formula; symmetry; system; method; remark; CBM effective mass [mₑ]; expt.
PbZr3O4F6; Fm-3m; at a pressure of 12 GPa; r2SCAN+rVV10; -; 1.08; -
rutile-type CaBr2; -; +2% axial strain along [110] at fixed cross-section; PBEsol; -; 0.64; -
NaMg4LaP4; P2/m; -; BLYP+D3; -; 0.45; -
Ba2SrTi3O9; Cmmm; at 8 GPa; PBE+U; -; 0.63; -
Cd2ZnCl6; C2/m; +1.6% isotropic strain within the (010) plane; optB86b-vdW; -; 0.38; -
HfTiS4; P-4m2; -; PBEsol; doubtful: the gap is so narrow that the bands may be inverted; 0.09; -
cubic SrTiO3; Pm-3m; -; PBE; -; 0.58; electron mass = 1.3 m_e (density-of-states, degenerate n-type, Schottky barrier tunnelling)
Mo2SSe3; P-3m1; -0.75% isotropic strain within the (0001) plane; PBE+D3(BJ); -; 0.55; -
SiO2; C2; -; PBEsol; -; 0.59; SiO2 (amorphous): electron mass = 0.5 m_e (film, tunnelling effective mass, thermally grown thin oxide, Fowler-Nordheim tunnelling)
Lu2CH2; I-4m2; -; r²SCAN; -; 1.49; -
SiGe; P21/m; -1.2% biaxial strain in the (001) plane; GFN1-xTB (tight binding); doubtful: the gap is so narrow that the bands may be inverted; 0.41; -
SiWO5; Pm; +0.5% isotropic strain within the (001) plane; rev-vdW-DF2; doubtful; 2.28; -
Al2Ga2P3As; Pm; uniaxial strain ∥ [100]: -0.8%; PBE; doubtful; 0.31; -
InSc3O6; Cm; -; PBEsol; -; 0.64; -
InGaSe2; R3m; -; PBE+D3; doubtful: the gap is so narrow that the bands may be inverted; 0.07; -
MgSn5O6; P4mm; +1.5% biaxial strain in the (001) plane; r2SCAN+rVV10; -; 0.37; -
Cs2Li2TeSe3; P3m1; at a pressure of 0.5 GPa; PBE; doubtful; 0.54; -
WMoSeTe2S; P3m1; +1.5% biaxial strain in the (0001) plane; LDA; -; 0.82; -
wurtzite AlSb; P63mc; +0.5% biaxial strain in the (11-20) plane; PBE; -; 0.15; unstrained AlSb (zincblende, F-43m): electron mass = 0.39 m_e
rutile TiO2; P4_2/mnm; at a pressure of 6 GPa; PBE; doubtful; 0.85; TiO2 (anatase, I41/amd) at ambient pressure: electron mass = 1 m_e (approximate)
InS; C2/m; +0.5% isotropic strain within the (001) plane; PBE+D3(BJ); -; 0.27; unstrained InS (orthorhombic, Pnnm): electron mass = 0.4 m_e
LiGaGe-type LiZnSb; -; at a pressure of 1.5 GPa; PBE+D3; -; 0.13; -
CsKHfF6; P3m1; -; PBE; -; 0.55; -
AsI3; R-3; uniaxial strain ∥ [1-100]: +2%; r2SCAN+D3(BJ); -; 0.78; -
ScGe2SbTe5; P3m1; +1% isotropic strain within the (10-10) plane; LDA; doubtful: the k-points may have missed a band edge, or a crossing of bands; 0.16; -
SnZnO2; Aem2; -; rev-vdW-DF2; -; 0.64; -
HgZnPI; Pmm2; +2% isotropic strain within the (001) plane; PBEsol; -; 0.15; -
CsRbO; F-43m; -0.5% isotropic strain within the (001) plane; PBE; -; 0.34; -
NaLiI6O16; P-4; -1.6% isotropic strain within the (100) plane; r2SCAN+D3(BJ)-ATM; doubtful: the cells may differ in a second way, such as a distortion that only some of them made, so their differences needn't come from the stated change; 1.33; -
Li2ZnTiH8; P-1; +1.5% uniaxial strain along [001]; PBEsol; doubtful; 1.39; -
WMoS2Se2; P3m1; +0.5% isotropic strain within the (0001) plane; GLLB-SC; -; 0.54; -
Sr2BiTaO6; Pmm2; lattice fixed to that of Ca2BiTaO6; LDA; -; 3.44; -